Computed values

When an In atom (bonded to 7 O; 3.68 Å from the defect) at interstitial H (charge -1; as H on metal; nearest metals Zn at 1.8 Å, Zn at 2.0 Å, Ga at 2.0 Å, Ga at 2.8 Å and Zn at 3.1 Å) in amorphous phase of InGaZnO4 (3 K/ps quench) is calculated with HSE06 on r2SCAN geometries (remark: such values missed their lab check, which had only other elements; a learned potential made the glass; usually not the lowest form at this charge), the C_Q(¹¹⁵In) is 162 MHz.